First-principles data

Compound  System  Functional  Energy of substitution [eV]
A15 Mo3Ge  In_Ge defect, 1-in-8 replacement  HSE06 hybrid DFT  1.44